We ran r2SCAN meta-GGA on AlBe4S5 (space group I-4) and found that its magnetic moment per atom is 0.00 μB/atom.
When caesium hexafluorogermanate (Cs2GeF6) (space group Fm-3m) is calculated with r2SCAN meta-GGA, the cesium p-band centre (occupied states only) is -3.83 eV and the energy gap above the Cs p band is 0.20 eV.
When dirubidium telluride (Rb2Te) (space group P63/mmc) is calculated with HSE06 hybrid DFT, the computed lowest direct bandgap is 2.18 eV.
When ZrLiCsSe3 (space group Cmcm) (no spin) is calculated with r2SCAN meta-GGA, the cell volume per atom is 27.7 Å^3/atom.